Calculated properties

Q: What does r²SCAN+rVV10 give for Ag2HgI4 [P-42m]?
A: The mean Bader charge on silver atoms is 0.33 e, the mean Bader charge on mercury atoms is 0.45 e and the mean Bader charge on iodine atoms is -0.27 e.

Q: What does r²SCAN give for Ti4NSe5 [C2/m]?
A: The mean Bader charge on titanium atoms is 1.63 e, the mean Bader charge on nitrogen atoms is -1.92 e and the mean Bader charge on selenium atoms is -0.92 e.

Task: estimate the r²SCAN result for BaSr2In6 [P6/mmm].
Answer: mean Bader charge on barium atoms 1.25 e, mean Bader charge on strontium atoms 1.41 e and mean Bader charge on indium atoms -0.68 e

Task: estimate the r²SCAN result for La6PtAg [I4/mmm].
Answer: mean Bader charge on lanthanum atoms 0.54 e, mean Bader charge on platinum atoms -1.98 e and mean Bader charge on silver atoms -1.28 e

Q: What does r²SCAN give for SrLaMg2Rh [P4/mmm]?
A: The mean Bader charge on strontium atoms is 1.07 e, the mean Bader charge on lanthanum atoms is 0.91 e, the mean Bader charge on magnesium atoms is 0.82 e and the mean Bader charge on rhodium atoms is -3.62 e.

Task: estimate the r²SCAN+U result for CaCu3Ni4O12 [Im-3].
Answer: mean Bader charge on calcium atoms 1.62 e, mean Bader charge on copper atoms 1.32 e, mean Bader charge on nickel atoms 1.51 e and mean Bader charge on oxygen atoms -0.97 e

Task: estimate the r²SCAN result for Sc4CoAl3 [P4/mmm].
Answer: mean Bader charge on scandium atoms 1.34 e, mean Bader charge on cobalt atoms -1.59 e and mean Bader charge on aluminum atoms -1.25 e

Q: What does r²SCAN give for potassium pentafluoroantimonate(III) [P21/c]?
A: The mean Bader charge on potassium atoms is 0.90 e, the mean Bader charge on antimony atoms is 2.18 e and the mean Bader charge on fluorine atoms is -0.80 e.

Task: estimate the r²SCAN result for SrNiPd2In4 [R-3m].
Answer: mean Bader charge on strontium atoms 1.38 e, mean Bader charge on nickel atoms -0.31 e, mean Bader charge on palladium atoms -0.83 e and mean Bader charge on indium atoms 0.15 e

Task: estimate the r²SCAN+U result for Sr4Fe3O10 [I4/mmm].
Answer: mean Bader charge on strontium atoms 1.61 e, mean Bader charge on iron atoms 1.96 e and mean Bader charge on oxygen atoms -1.23 e

Q: What does r²SCAN give for MgAg5Au5 [P-1]?
A: The mean Bader charge on magnesium atoms is 1.62 e, the mean Bader charge on silver atoms is 0.05 e and the mean Bader charge on gold atoms is -0.37 e.

Task: estimate the r²SCAN result for Ba5Zn5Ga2 [C2/m].
Answer: mean Bader charge on barium atoms 1.13 e, mean Bader charge on zinc atoms -0.78 e and mean Bader charge on gallium atoms -0.88 e

Q: What does r²SCAN give for MoPt6In [P4/mmm]?
A: The mean Bader charge on molybdenum atoms is 1.30 e, the mean Bader charge on platinum atoms is -0.40 e and the mean Bader charge on indium atoms is 1.08 e.

Q: What does r²SCAN give for Hf3TiFe4 [P4/mmm]?
A: The mean Bader charge on hafnium atoms is 1.30 e, the mean Bader charge on titanium atoms is 1.28 e and the mean Bader charge on iron atoms is -1.29 e.

Q: What does r²SCAN give for WZ aluminum arsenide?
A: The mean Bader charge on aluminum atoms is 2.08 e and the mean Bader charge on arsenic atoms is -2.08 e.

Q: What does r²SCAN+rVV10 give for Tl2MnSb2S6 [C2/m]?
A: The mean Bader charge on thallium atoms is 0.62 e, the mean Bader charge on manganese atoms is 1.31 e, the mean Bader charge on antimony atoms is 1.38 e and the mean Bader charge on sulfur atoms is -0.89 e.

Task: estimate the r²SCAN+rVV10 result for C9H15GdO12 [Cc].
Answer: mean Bader charge on gadolinium atoms 2.35 e, mean Bader charge on hydrogen atoms 0.53 e, mean Bader charge on carbon atoms 0.56 e and mean Bader charge on oxygen atoms -1.28 e

Q: What does r²SCAN+rVV10 give for Na5Br4Cl [Immm]?
A: The mean Bader charge on sodium atoms is 0.87 e, the mean Bader charge on bromine atoms is -0.87 e and the mean Bader charge on chlorine atoms is -0.89 e.

Task: estimate the r²SCAN result for La4Co2Cd3 [P2/m].
Answer: mean Bader charge on lanthanum atoms 1.17 e, mean Bader charge on cobalt atoms -0.98 e and mean Bader charge on cadmium atoms -0.90 e

Q: What does r²SCAN give for Cr2As [P4/nmm]?
A: The mean Bader charge on chromium atoms is 0.67 e and the mean Bader charge on arsenic atoms is -1.34 e.

Q: What does r²SCAN give for Tl(NO3)2 [P1]?
A: The mean Bader charge on thallium atoms is 1.33 e, the mean Bader charge on nitrogen atoms is 0.89 e and the mean Bader charge on oxygen atoms is -0.52 e.

Task: estimate the r²SCAN+rVV10 result for K2LaBiS4 [P2/m].
Answer: mean Bader charge on potassium atoms 0.81 e, mean Bader charge on lanthanum atoms 1.91 e, mean Bader charge on bismuth atoms 1.38 e and mean Bader charge on sulfur atoms -1.23 e

Task: estimate the r²SCAN+rVV10 result for SrScBi [I4/mmm].
Answer: mean Bader charge on strontium atoms 1.31 e, mean Bader charge on scandium atoms 0.77 e and mean Bader charge on bismuth atoms -2.07 e

Task: estimate the r²SCAN+U+rVV10 result for PbCdMnCl6 [P-31c].
Answer: mean Bader charge on lead atoms 1.38 e, mean Bader charge on cadmium atoms 1.23 e, mean Bader charge on manganese atoms 1.47 e and mean Bader charge on chlorine atoms -0.68 e

Task: estimate the r²SCAN+rVV10 result for As4S5 [P21/m].
Answer: mean Bader charge on arsenic atoms 0.74 e and mean Bader charge on sulfur atoms -0.59 e

Q: What does r²SCAN give for TaRh3 [R-3m]?
A: The mean Bader charge on tantalum atoms is 1.58 e and the mean Bader charge on rhodium atoms is -0.53 e.

Q: What does r²SCAN give for Ag6InGa8 [R-3]?
A: The mean Bader charge on silver atoms is -0.15 e, the mean Bader charge on indium atoms is 0.44 e and the mean Bader charge on gallium atoms is 0.06 e.

Task: estimate the r²SCAN result for Li3TcH6 [Pnnm].
Answer: mean Bader charge on lithium atoms 0.88 e, mean Bader charge on technetium atoms 0.48 e and mean Bader charge on hydrogen atoms -0.52 e

Q: What does r²SCAN+rVV10 give for FrAgHfTe3 [P21/m]?
A: The mean Bader charge on francium atoms is 0.78 e, the mean Bader charge on silver atoms is 0.06 e, the mean Bader charge on hafnium atoms is 1.86 e and the mean Bader charge on tellurium atoms is -0.90 e.

Task: estimate the r²SCAN+U result for MnFe(PO4)2 [P21/m].
Answer: mean Bader charge on manganese atoms 1.94 e, mean Bader charge on iron atoms 2.03 e, mean Bader charge on phosphorus atoms 3.88 e and mean Bader charge on oxygen atoms -1.47 e

Q: What does r²SCAN give for WRu4Ga3 [R-3m]?
A: The mean Bader charge on tungsten atoms is 0.99 e, the mean Bader charge on ruthenium atoms is -0.64 e and the mean Bader charge on gallium atoms is 0.52 e.

Q: What does r²SCAN give for Y3Cu2Zn9 [Immm]?
A: The mean Bader charge on yttrium atoms is 1.64 e, the mean Bader charge on copper atoms is -0.41 e and the mean Bader charge on zinc atoms is -0.46 e.